Calculated properties

## Cu3RbBr2Cl2 (space group C2)
r2SCAN+rVV10 results
density: 4.12 g/cm³
energy above competing phases: 58 meV/atom
cohesive energy: 3.21 eV/atom

## W3O6(BO3)2 (space group P1)
HSE06 results
theoretical band gap: 3.9 eV

## BeNF7 (space group R3m)
BSE on r2SCAN results
linear dichroism of the Be K edge: 18.600 Mb
depth of the Be K edge's first peak under the conduction band by the Bethe-Salpeter equation: 0.5 eV

## Ga4Pt4K (space group I422)
r²SCAN results
magnetic moment: 0.0 μB per atom

## K2SnSe3 (space group Cmce)
r2SCAN+rVV10 results
formation energy: -1.1 eV per atom

## SnIn7Ca (space group Fmm2)
r²SCAN results
mean absorption of a small sphere in water from 700 to 1350 nm: 1.5 μm² per μm³
mean absorption of a small sphere in water from 400 to 700 nm: 7.4 μm² per μm³

## Al3AuLi2 (space group P3m1), wavelength: 300, thickness: 10
PBEsol results
least plasma energy over polarisations: 5.46 eV
ratio of the second-greatest to the greatest of the three principal plasma energies: 1
reflectance at 300 nm: 72 %
plasmonic quality −ε1/ε2 at 300 nm: 1.58
lightness L*: 88
redness a*: -2

## V2HfBaO8 (space group P-3m1)
r²SCAN results
highest vibration at Γ, without the longitudinal shift: 989 cm⁻¹
scattering efficiency of the strongest Raman line between 700 and 1400 cm⁻¹: 211.0 10⁻⁹ per cm and steradian
scattering efficiency of all the Raman lines between 700 and 1400 cm⁻¹, longitudinal ones aside: 455.2 10⁻⁹ per cm and steradian
share of the strongest Raman line between 700 and 1400 cm⁻¹ in the spectrum's area: 24 %